crystal & space group & system & method & remark & smallest-magnitude principal component of the Ir-193 HFC tensor [MHz] & iridium-193 hyperfine tensor eigenvalue with the second-largest absolute value [MHz] & ¹⁹³Ir A-tensor principal component of greatest magnitude [MHz] \\
\hline
diamond cubic Si & Fd-3m & Ir on Si's site, charge 0, spin 1/2, about C3v symmetry, nucleus: Ir with 4 Si at 2.31 to 2.34 Å, part of the defect and with the most spin & HSE06 & transition-metal guests' couplings missed their lab check; much of the isotropic part may be the PAW potential's error; the PAW potential made test molecules' isotropic parts too large; the orbital term is left out, and may be large; the isotropic part lacks core polarization; in a test radical the isotropic part was over 25% off the all-electron value & 38.7 & -41.7 & -41.7 \\